Calculated properties

[PBEsol] intergranular diffusion of ruthenium along the Σ3(112)[1-10] symmetrical tilt boundary of bcc molybdenum (remark: the same calculation in r2SCAN missed its lab check): Em of the substitutional Ru–Mo vacancy pair along [1-10] = 1.33 eV, Em of the substitutional Ru–Mo vacancy pair along [11-1] = 1.37 eV